{"compound": "clean TiN(100) surface", "system": "MoO2Cl2 adsorbed on a full inhibitor layer of benzenethiol (bound by PhSH → C6H5S* + ½ H2; 2.8 per nm²), less one molecule per cell,, lateral cell area 1.78 nm², under 10 Pa of gas", "method": "transition-state theory on rev-vdW-DF2//r²SCAN+rVV10", "remark": "not checked against measurements; its electronic state is in doubt; with estimated vibrations", "log10 of the equilibrium fractional coverage by the intact molecule, ignoring reactions (400 °C)": 0.0}
{"compound": "(1̄11)-oriented monoclinic ZrO₂ after surface hydroxylation (4.5 × 10¹⁴ OH/cm² in bridging sites)", "system": "O atom (in C4H10O3P; bonded to H and P, and to Zr of the surface; donating an H bond to O) of reacted BuPO3H2 (split into C4H10O3P (on Zr) and H (on O)), areal coverage of 0.75 per square nanometer", "method": "HSE06 ΔSCF on r²SCAN+rVV10 geometries", "remark": "its lab check passed, but had no case like this; other products may be lower", "core-level O 1s binding energy (from the vacuum level of the adsorbate-free surface, calibrated to one measured line) [eV]": 537.57, "core-level O 1s binding-energy shift (relative to the substrate's own line) [eV]": 2.93}
{"compound": "α-cristobalite SiO₂(101) surface with 4.9 single silanol groups per nm²", "system": "C atom (in C3H7Cl2HfO; bonded to H, O and 2 C) of the adsorbed product of the step O-HfCl3* + iPrOH → O-HfCl2(OiPr)* + HCl (earlier: HfCl4 binds at O-H and loses Cl as HCl), areal coverage of 0.61 per square nanometer", "method": "PBEsol ΔSCF on r²SCAN+rVV10 geometries", "remark": "not checked against measurements; the product may have lower forms", "core-level C 1s binding-energy shift (relative to C bonded to H, O and 2 C in gaseous iPrOH) [eV]": -0.33}
{"compound": "bare (0001)-oriented ruthenium surface", "system": "Si atom (bonded to N and 3 C) of intact adsorbed SiMe3(NMe2), areal coverage of 0.99 per square nanometer", "method": "PBEsol ΔSCF on r²SCAN+rVV10 geometries", "remark": "its lab check passed, but had no case like this; the hole is probably overscreened in this small cell", "core-level Si 2p3/2 binding energy (from the Fermi level, calibrated to one measured line) [eV]": 100.99}
{"compound": "gas-phase dissociative ionization e⁻ + GeMe3(NSi2H6) → GeMe2(NSi2H6)⁺ + CH3 + 2 e⁻", "method": "B2GP-PLYP-D3(BJ)//ωB97X-D3(BJ)", "remark": "not checked against measurements", "thermochemical threshold energy at 0 K [eV]": 9.41}
{"compound": "wurtzite GaN with Sc on 33.3% of the cation sites", "system": "(0001) film at +1% biaxial strain, one quasi-random Ga32Sc16N48 cell", "method": "LDA", "remark": "not checked against measurements", "static permittivity perpendicular to c (at fixed strain)": 11.15, "static permittivity along c (at fixed strain)": 14.36}
{"compound": "gaseous VO(OH)", "system": "name: hydroxooxovanadium", "method": "binary-encounter-Bethe (BEB) theory on Hartree-Fock orbitals with an ωB97M-V threshold", "remark": "not checked against measurements; Hartree-Fock's electronic state may differ from DFT's", "electron-impact ionization rate coefficient (Maxwellian electrons, kT = 2 eV) [m³/s]": 2.1e-16, "electron-impact ionization rate coefficient (Maxwellian electrons, kT = 3 eV) [m³/s]": 1.5e-15, "electron-impact ionization rate coefficient (Maxwellian electrons, kT = 5 eV) [m³/s]": 9.3e-15, "electron-impact ionization rate coefficient (Maxwellian electrons, kT = 10 eV) [m³/s]": 4.7e-14}
{"compound": "amorphous Y2Si2O7", "system": "reaction Si-O + H2O → Si-OH + H-O of one molecule with one Si-O bond, at one 1.62 Å bond picked for a low transition state, with the attacked Si bonded to 4 O, and the leaving O to 1 Si and 2 Y at angles of 94° and 126° to the bond", "method": "rev-vdW-DF2 on r²SCAN+rVV10 geometries", "remark": "not checked against measurements; a learned potential made the glass; other bonds change too; the search is unsure in glasses with a metal", "energy of the molecule beside the bond before it reacts (relative to the free gas and the empty glass) [eV]": -0.91}
{"compound": "gas-phase DEA channel C₂H₅Br + e⁻ → CH₂Br + CH₃⁻", "system": "parent molecule: bromoethane", "method": "B2GP-PLYP-D3(BJ)//ωB97X-D3(BJ)", "remark": "not checked against measurements", "thermochemical threshold energy at 0 K [eV]": 3.78}
{"compound": "otherwise hydrogen-covered silicon (001)-(2×1) surface", "system": "reaction BH3(g) → BH2* + H* (dissociative adsorption) at the two atoms of one dimer (bare Ge and bare Ge), 2.36 nm² surface cell", "method": "ωB97M-V//r²SCAN+rVV10", "remark": "not checked against measurements", "adsorption energy before reaction (negative if bound) [eV]": -1.54, "reaction energy (from the separated reactants to the product) [eV]": -1.72}
{"compound": "gaseous AlFI", "system": "name: fluoroiodoaluminium", "method": "r²SCAN-D4//ωB97X-D3(BJ)", "adiabatic ionization energy [eV]": 7.90}
{"compound": "O_Se in free-standing monolayer 2H-WSe₂ under 2% biaxial tensile strain", "method": "rev-vdW-DF2", "remark": "a lower bound, as the guest's own compounds aren't counted; not checked against measurements", "formation energy when neutral (W-rich, with O from O2 gas) [eV]": -2.26, "formation energy when neutral (Se-rich, with O from O2 gas) [eV]": -1.54}
{"compound": "C at the asymmetric 35.4° grain boundary (1 -4 1)/(-11 -4 5) (Σ27) in bcc Mo", "system": "lowest arrangement found, 3.17 solute atoms per nm²", "method": "RPBE", "remark": "not checked against measurements; the solute changed the boundary's structure", "segregation energy from its most stable site in bulk Mo (negative if bound) (mean per solute atom) [eV]": -2.21}
{"compound": "Al-Ta co-doped m-ZrO₂ (P21/c), 6.25 cat% Al and 6.25 cat% Ta", "system": "cell and ions relaxed to zero stress, single Zr₂₈Al₂Ta₂O₆₄ SQS cell", "method": "r²SCAN+rVV10", "effective coordination number of Al": 5.4, "mean bond length of Al [Å]": 1.948, "effective coordination number of Zr": 6.6, "mean bond length of Zr [Å]": 2.133, "effective coordination number of Ta": 6.6, "mean bond length of Ta [Å]": 2.039}
{"compound": "gas-phase reaction Al(CH3CH(CH2)CH3)2(Me-amd) → Al(CH3CH(CH2)CH2)(Me-amd) + CH3CH(CH3)CH3", "system": "Me-amd: N,N'-dimethylacetamidinate", "method": "PBE0-D3(BJ)", "magnitude of the transition state's imaginary frequency [cm-1]": 1318, "C-H distance in the transition state (breaking bond) [Å]": 1.584, "Al-C distance in the transition state (breaking bond) [Å]": 2.242, "C-H distance in the transition state (forming bond) [Å]": 1.364}
{"compound": "cubic indium monophosphide", "space_group": "F4̄3m, #216", "system": "P monovacancy, ground-state configuration in each charge state", "method": "r²SCAN", "relaxation volume (charge +3, Fermi level at the valence band top) [Å³]": 28.7, "relaxation volume (charge +3, Fermi level at the conduction band bottom) [Å³]": 69.7, "slope of the formation energy with tensile biaxial strain in the (001) plane (charge +3, Fermi level at the valence band top) [meV/%]": -111, "slope of the formation energy with tensile strain under uniaxial stress along [110] (charge +3, Fermi level at the valence band top) [meV/%]": -55}
{"compound": "molecularly adsorbed 1,3-cyclohexadiene on Rh (111)", "system": "1.57 nm² cell, chd: 1,3-cyclohexadiene", "method": "RPBE//rev-vdW-DF2", "remark": "not checked against measurements; a forced packing, past saturation", "mean adsorption energy per adsorbate (negative if bound) (3.2 per nm²) [eV]": 0.14}
{"compound": "clean MgO(100) surface", "system": "surface Mg atom (bonded to 5 O; 2.2 Å below the adsorbate-free surface's top heavy atom) beside intact adsorbed TiCl4, areal coverage of 0.71 per square nanometer", "method": "HSE06 ΔSCF on r²SCAN+rVV10 geometries", "remark": "its lab check passed, but had no case like this; its calibration, in a metal, may not carry over; a bond of the surface opens", "core-level Mg 2p3/2 binding energy (from the vacuum level of the adsorbate-free surface, calibrated to one measured line) [eV]": 53.64}
{"compound": "Cu₂O(100) model of the Cu native oxide, with 5.6 bridging OH sites per nm²", "system": "reaction Hf(NMe2)4 → Hf(NMe2)3* + NMe2* (Hf(NMe2)4 = tetrakis(dimethylamido)hafnium) at a full inhibitor layer of bis(dimethylamino)dimethylsilane (bound by SiMe2(NMe2)2 + H* → SiC4H12N* + C2H7N; 1.4 per nm²), less one molecule per cell,, 1.43 nm² supercell", "method": "optB88-vdW//r²SCAN+rVV10", "remark": "not checked against measurements; in the adsorbed product the ligand only bridges to the surface", "reaction energy (from the separated reactants to the adsorbed products) [eV]": -1.50}
{"compound": "D019 Al3Y(0001) with one adsorbed H atom per cell", "system": "surface area per cell: 137 Å²", "method": "PBEsol + Boltzmann transport", "remark": "the same calculation in r2SCAN missed its lab check on pure metals", "diffuseness 1 - p of electron scattering (share of drift momentum lost, 0 if specular)": 0.498, "added resistivity times thickness per surface of a thick film [μΩ cm nm]": 30.37, "diffuse-scattering cross-section per defect [Å²]": 22.7, "rise in resistivity times thickness over the clean surface's, scaled to one defect per nm² [μΩ cm nm]": 13.81}
{"compound": "the reaction Al(CH2CHCH2)(C2H5)* → Al(CH2CHCH2)* + C2H5* on Al/Rh-terminated RhAl(110)", "method": "optB88-vdW//rev-vdW-DF2", "remark": "the same calculation in rev-vdW-DF2 missed its lab check; a bond is so stretched that an adsorbate may be little more than its pieces; the path may not begin at the reactant's pose", "activation barrier from the adsorbed reactant [eV]": 0.84}
{"compound": "anatase TiO2 with 1 Al for Ti and 1 Sb for Ti in 16 formula units", "system": "lowest arrangement found, stress-free, space group Pmm2, the ideal anatase cell's axes a ≤ b", "method": "LDA", "remark": "not checked against measurements; includes local shifts around the defects", "mean polar displacement of Ti along a [Å]": 0.000, "mean polar displacement of Ti along b [Å]": 0.000, "mean polar displacement of Ti along c [Å]": 0.006, "ionic polarization from formal charges [μC/cm²]": 0.5}
{"compound": "a-InGaZnO₄ cooled at a rate of 3 × 10¹² K/s", "system": "In atom (bonded to 5 O; to 6 O without the defect; 2.42 Å from the defect) at an O vacancy (charge 0; the missing O was bonded to 2 In and 1 Ga; nearest metals Ga at 1.5 Å, In at 1.8 Å, In at 2.4 Å, Zn at 3.2 Å and Zn at 3.2 Å)", "method": "LAK on r²SCAN geometries", "remark": "such values missed their lab check, which had only other elements; a learned potential made the glass", "quadrupole coupling C_Q of ¹¹⁵In [MHz]": 358}
{"compound": "elementary step CH₃C* → CH₃* + C* on Al₃Ta(110) with Al termination", "method": "harmonic transition-state theory on optB88-vdW//rev-vdW-DF2", "remark": "the same calculation in rev-vdW-DF2 missed its lab check on barriers", "log10 of the forward rate constant in s⁻¹ (200 °C)": -7.1, "log10 of the forward rate constant in s⁻¹ (300 °C)": -3.5, "log10 of the forward rate constant in s⁻¹ (400 °C)": -1.0}
{"compound": "one added water molecule (whole or as two hydroxyls) in amorphous In-Ga-Zn oxide (In:Ga:Zn = 10:1:1)", "system": "at a site beside a void where it rests at charge 0 as two hydroxyls, with O bonded to In at 2.26 Å, In at 2.32 Å, In at 2.33 Å, and O bonded to In at 2.15 Å, In at 2.18 Å, Fermi level at the conduction band minimum, against water vapour", "method": "HSE06 (relaxed in HSE06)", "remark": "a learned potential made the glass; not checked against measurements, and a related check on crystals missed; without dispersion; one site in one model", "formation energy (charge 0) [eV]": -1.22}
{"compound": "cubic gallium monoarsenide", "space_group": "F4̄3m, #216", "system": "non-dissociated 60° dislocation, Burgers vector 1/2⟨110⟩, line along ⟨110⟩, glide plane (111), core structure: Ga core: glide set, with a 5/7 ring and a single period; As core: glide set, with a 5/7 ring and its core atoms paired along the line, dipole array with cores 20 Å apart", "method": "dielectric-dependent r²SCAN hybrid on r²SCAN geometries", "remark": "the same calculation in r2SCAN missed its lab check", "core energy above that of the lowest structure in r2SCAN (mean of the As and Ga cores) [eV/Å]": 0.026}
{"compound": "β-trisilicon tetranitride", "space_group": "P6₃/m, #176", "system": "interstitial Fe atom, charge -2, spin 1, about Cs symmetry, nucleus: N with 3 Si at 1.75 to 1.79 Å, 2.45 Å from the atom with the most spin", "method": "r²SCAN on HSE06 geometries", "remark": "in a test radical the isotropic part was over 25% off the all-electron value", "isotropic ¹⁴N hyperfine coupling a [MHz]": 2.11, "axial ¹⁴N hyperfine coupling b (A∥ = a + 2b) [MHz]": 0.57}
{"compound": "reaction cyclo[CH2CH2CH2CH2CH]* → cyclo[CH2CH2CH2CHCH]* + H* on Ni/Si-terminated NiSi(010) (axes b < a < c)", "method": "optB88-vdW//rev-vdW-DF2", "remark": "the same calculation in rev-vdW-DF2 missed its lab check", "activation barrier from the adsorbed reactant [eV]": 1.05}
{"compound": "amorphous In-Ga-Zn oxide (In:Ga:Zn = 3:2:1)", "system": "O atom (neighbours Ga at 1.93 Å (which has 4 O), In at 2.25 Å (6 O), Zn at 2.25 Å (5 O), In at 2.32 Å (5 O), In at 2.55 Å (6 O); 2.96 Å from the defect) at an O vacancy (charge +1; the missing O was bonded to 1 In, 1 Ga and 1 Zn; nearest metals In at 2.2 Å, Ga at 2.5 Å, Zn at 2.6 Å, Zn at 2.7 Å and In at 3.4 Å)", "method": "LAK on r²SCAN geometries", "remark": "not checked against measurements; a learned potential made the glass; it may ionize in a larger cell; this form is never the stable one in HSE06", "isotropic ¹⁷O hyperfine coupling [MHz]": -115, "principal ¹⁷O hyperfine value (smallest in size) [MHz]": -110, "principal ¹⁷O hyperfine value (middle in size) [MHz]": -111, "principal ¹⁷O hyperfine value (largest in size) [MHz]": -123}
{"compound": "indium zinc oxide (amorphous, 1 In per 5 Zn)", "system": "Zn atom (neighbours O at 1.97, 1.99 and 2.01 Å; H at 1.67 Å; nearest metal Zn at 3.00 Å; 1.67 Å from the defect) at interstitial H (charge 0; as H on metal; nearest metals Zn at 1.7 Å, Zn at 1.7 Å, In at 2.8 Å, Zn at 3.0 Å and In at 3.0 Å)", "method": "LAK on r²SCAN geometries", "remark": "a learned potential made the glass; the structure isn't a minimum in HSE06; the isotropic part lacks core polarization; this form is never the stable one in HSE06", "isotropic ⁶⁷Zn hyperfine coupling [MHz]": -18.1, "principal ⁶⁷Zn hyperfine value (smallest in size) [MHz]": -11.2, "principal ⁶⁷Zn hyperfine value (middle in size) [MHz]": -18.2, "principal ⁶⁷Zn hyperfine value (largest in size) [MHz]": -24.8}
{"compound": "gas-phase reaction Al(CH3)3 + Si(NH2)4 → Al(NHSi(NH2)3)(CH3)2 + CH4", "system": "second reactant: a molecular model of an amino group; surface modeled: silicon nitride", "method": "PW6B95-D3(BJ)//ωB97X-D3(BJ)", "remark": "not checked against measurements; the new group bends back onto the metal, which a surface may not allow", "reaction enthalpy at 298 K [kJ/mol]": -165.0}
{"compound": "gaseous P(SH)2", "system": "name: bis(sulfanyl)phosphorus", "method": "ωB97M-V//ωB97X-D3(BJ)", "change in the cation's energy on relaxing from the neutral's geometry [eV]": -0.22, "change in the anion's energy on relaxing from the neutral's geometry [eV]": -0.83}